InGa4AlP6 (P3m1), neutral Al-on-P antisite (site 2 of 6), 36-atom cell / HSE (remark: doubtful: the moment doesn't fit the electron count, so bands are partly filled on this k-mesh) / theoretical gap between filled and empty levels: 0.000 eV / net spin moment of the cell: 1 μB / largest spin moment on one atom: 0.091 μB
HfSnSSe3 (P3m1, No. 156), point defect As_{Se} (site 1 of 3), site fraction 1/12 / HSE / theoretical gap between filled and empty levels: 0.000 eV
Li6LaYBi4 (P2/m, No. 10), point defect Li_{i}⁰, 24-atom supercell / GGA-PBE / theoretical gap between filled and empty levels: 0.000 eV
HfTe2, sheet / HSE / theoretical gap between filled and empty levels: 0.000 eV
SnSi7 (P-43m), neutral Sn vacancy, 32-atom cell / r2SCANh / theoretical gap between filled and empty levels: 0.000 eV
ordered Ge0.3Si0.7 (Cm, No. 8), point defect V_{Si}⁰ (site 1 of 7), 30-atom supercell / GGA-PBE (remark: doubtful) / theoretical gap between filled and empty levels: 0.000 eV
Mn3Se2Te (P-3m1, No. 164), point defect Cl_{Te}, site fraction 1/6 / GGA-PBEsol / theoretical gap between filled and empty levels: 0.000 eV
ordered GaTe0.75Se0.25 (P3m1, No. 156), point defect Se_{Ga}⁰ (site 4 of 4), 32-atom supercell at +2.25% (0001) epitaxial strain / PBE+D4 / theoretical gap between filled and empty levels: 0.000 eV
KCdSb (P4/nmm, No. 129), point defect Te_{Sb}, site fraction 1/8 / vdW-DF-cx / theoretical gap between filled and empty levels: 0.000 eV
ordered Ga0.25Al0.75As (Pm, No. 6), point defect Ge_{Al} (site 1 of 6), x_Ge = 16.7% / PBE+SOC / theoretical gap between filled and empty levels: 0.000 eV
GaAl6Sb7 (I-4m2), neutral Sb vacancy (site 1 of 4), 28-atom cell / GGA-PBEsol / theoretical gap between filled and empty levels: 0.000 eV
LiSiNO (Pca21), Mn substituting for Li, 1 in 8 / PBE+U / theoretical gap between filled and empty levels: 0.553 eV